First-principles data

Crystal; System; Theory; Remark; Result
gaseous RuI2(CO)3; name: tricarbonyldiiodoruthenium; binary-encounter-Bethe (BEB) theory on Hartree-Fock orbitals with an ωB97M-V threshold; "not checked against measurements; its ionization threshold is unsure; Hartree-Fock's electronic state may differ from DFT's"; "total ionization cross section at an incident electron energy of 10 eV 0.468 Å²; total ionization cross section at an incident electron energy of 12 eV 2.30 Å²; total ionization cross section at an incident electron energy of 15 eV 5.25 Å²; total ionization cross section at an incident electron energy of 20 eV 9.41 Å²; total ionization cross section at an incident electron energy of 30 eV 15.7 Å²; total ionization cross section at an incident electron energy of 50 eV 20.5 Å²"
AlMe2Cl on the clean (0001) surface of ruthenium; 0.99 intact molecules per nm²; rev-vdW-DF2; "the same calculation in r2SCAN+rVV10 missed its lab check; at best metastable, as a reacted form is lower in r2SCAN+rVV10"; E(adsorbate/surface) − E(surface) − ½E([AlMe2Cl]2) -1.23 eV